Computed values

compound & symmetry & case & method & remark & result \\
\hline
tetragonal CsAgBr$_2$Cl & I4/mmm, No. 139 & - & TASK & - & reflectance (589 nm) 23.72 %; refractive index at 589 nm 0.939; imaginary part of the refractive index at 589 nm 1.079; refractive index at 193 nm 1.786; imaginary part of the refractive index at 193 nm 0.244 \\
cubic ThRhAs & P$\bar{4}$3m, No. 215 & - & MS2 & - & reflectance (589 nm) 52.69 %; refractive index at 589 nm 3.289; imaginary part of the refractive index at 589 nm 3.068; refractive index at 193 nm 1.268; imaginary part of the refractive index at 193 nm 2.300 \\
tetragonal RuCuAl$_3$ & I4mm, No. 107 & [110], [001] shear strain component = +4.5% & DFT-r2SCAN & - & reflectance (589 nm) 47.95 %; refractive index at 589 nm 3.159; imaginary part of the refractive index at 589 nm 2.642; refractive index at 193 nm 1.574; imaginary part of the refractive index at 193 nm 2.529 \\
orthorhombic TaW$_2$B$_4$ & Immm, No. 71 & [100], [010] shear strain component = +1.12% & DFT-r2SCAN & doubtful: the differences between the cells may be largely numerical noise or rounding & reflectance (589 nm) 68.54 %; refractive index at 589 nm 2.760; imaginary part of the refractive index at 589 nm 4.577; refractive index at 193 nm 2.175; imaginary part of the refractive index at 193 nm 2.277 \\
Ag2ZnSnSTe3 & Cm & +2% biaxial strain in the (001) plane, other dimensions held & DFT-PBEsol & - & reflectance (589 nm) 28.60 %; refractive index at 589 nm 3.092; imaginary part of the refractive index at 589 nm 0.759; refractive index at 193 nm 1.446; imaginary part of the refractive index at 193 nm 2.054 \\
tetragonal WO3 & P4/ncc & -0.75% uniaxial strain along [001] & DFT-r2SCAN & doubtful & reflectance (589 nm) 25.83 %; imaginary part of the refractive index at 589 nm 0.146 \\
Mn4NiGa5 & P4/mmm & on the lattice of Mn4NiAl5 & DFT-PBEsol & - & reflectance (589 nm) 49.24 %; refractive index at 589 nm 2.874; imaginary part of the refractive index at 589 nm 2.764; refractive index at 193 nm 1.962; imaginary part of the refractive index at 193 nm 3.095 \\
RbSiO & I4/mmm & - & DFT-PBEsol & - & reflectance (589 nm) 48.41 %; refractive index at 589 nm 2.027; imaginary part of the refractive index at 589 nm 2.560; refractive index at 193 nm 1.078; imaginary part of the refractive index at 193 nm 0.397 \\
tetragonal Fe$_4$AlSi$_3$ & P4/mmm, No. 123 & - & WC & - & reflectance (589 nm) 52.91 %; refractive index at 589 nm 3.186; imaginary part of the refractive index at 589 nm 3.088; refractive index at 193 nm 3.211; imaginary part of the refractive index at 193 nm 1.933 \\
Al5NAs2Sb2 & Cm & at 2 GPa & MS-B86bl & - & reflectance (589 nm) 29.45 %; refractive index at 589 nm 3.348; imaginary part of the refractive index at 589 nm 0.279; refractive index at 193 nm 1.349; imaginary part of the refractive index at 193 nm 2.509 \\
tetragonal Zn$_5$Al$_2$ & I4/mmm, No. 139 & pressure: 2.5 GPa & DFT-r2SCAN & - & reflectance (589 nm) 67.22 %; refractive index at 589 nm 3.693; imaginary part of the refractive index at 589 nm 4.800; refractive index at 193 nm 0.205; imaginary part of the refractive index at 193 nm 2.043 \\
orthorhombic Pb$_2$SnNb$_3$O$_9$ & Cmmm, No. 65 & - & DFT-r2SCAN & - & reflectance (589 nm) 40.97 %; refractive index at 589 nm 0.427; imaginary part of the refractive index at 589 nm 0.926; refractive index at 193 nm 2.121; imaginary part of the refractive index at 193 nm 2.024 \\
IrGa & Pnma & - & SCAN & - & reflectance (589 nm) 52.90 %; refractive index at 589 nm 3.450; imaginary part of the refractive index at 589 nm 3.081; refractive index at 193 nm 2.478; imaginary part of the refractive index at 193 nm 2.235 \\
tetragonal W$_3$CrO$_{12}$ & I4mm, No. 107 & in the unit cell of W$_3$MoO$_{12}$ & DFT-r2SCAN & - & reflectance (589 nm) 27.93 %; refractive index at 589 nm 2.671; refractive index at 193 nm 1.027; imaginary part of the refractive index at 193 nm 1.563 \\
trigonal TiMo$_2$CrN$_4$ & P3m1, No. 156 & - & DFT-r2SCAN & - & reflectance (589 nm) 65.70 %; refractive index at 589 nm 2.432; imaginary part of the refractive index at 589 nm 4.073; refractive index at 193 nm 2.196; imaginary part of the refractive index at 193 nm 1.725 \\
NbO2 & Pbca & - & DFT-PBEsol & - & reflectance (589 nm) 41.87 %; refractive index at 589 nm 2.134; imaginary part of the refractive index at 589 nm 2.205; refractive index at 193 nm 1.741; imaginary part of the refractive index at 193 nm 1.181 \\
Fe2NiAl3 & P4/mmm & - & DFT-PBEsol & - & reflectance (589 nm) 52.15 %; refractive index at 589 nm 2.378; imaginary part of the refractive index at 589 nm 2.910; refractive index at 193 nm 2.297; imaginary part of the refractive index at 193 nm 2.307 \\
tetragonal NbRuMo$_6$ & P4/mmm, No. 123 & - & DFT-r2SCAN & - & reflectance (589 nm) 64.03 %; refractive index at 589 nm 3.938; refractive index at 193 nm 0.985 \\
triclinic ordered Rb$_{0.5}$K$_{0.5}$AgCl$_3$ & P$\bar{1}$, No. 2 & pressure: 4 GPa & DFT-r2SCAN & - & reflectance (589 nm) 9.794 %; refractive index at 589 nm 1.160; imaginary part of the refractive index at 589 nm 0.692; refractive index at 193 nm 2.059; imaginary part of the refractive index at 193 nm 0.240 \\
tetragonal BaIrPb & P4/nmm, No. 129 & pressure: 6 GPa & DFT-PBEsol & - & reflectance (589 nm) 48.80 %; refractive index at 589 nm 2.933; imaginary part of the refractive index at 589 nm 2.729; refractive index at 193 nm 1.700; imaginary part of the refractive index at 193 nm 2.050 \\
trigonal FeNiSe & P$\bar{3}$m1, No. 164 & - & rSCAN & - & reflectance (589 nm) 47.58 %; refractive index at 589 nm 2.950; imaginary part of the refractive index at 589 nm 2.628; refractive index at 193 nm 1.906; imaginary part of the refractive index at 193 nm 1.552 \\
orthorhombic WAs & Pnma, No. 62 & - & DFT-PBEsol & - & reflectance (589 nm) 49.85 %; refractive index at 589 nm 3.402; refractive index at 193 nm 2.403; imaginary part of the refractive index at 193 nm 2.754 \\
orthorhombic GaBSbAs & Pmm2, No. 25 & - & TPSS & - & reflectance (589 nm) 41.16 %; refractive index at 589 nm 4.387; imaginary part of the refractive index at 589 nm 0.895; refractive index at 193 nm 1.067; imaginary part of the refractive index at 193 nm 2.663 \\
hexagonal Mg$_4$Pt$_2$GaGe & P$\bar{6}$m2, No. 187 & - & DFT-r2SCAN & - & reflectance (589 nm) 52.71 %; refractive index at 589 nm 2.957; imaginary part of the refractive index at 589 nm 3.059; imaginary part of the refractive index at 193 nm 1.787 \\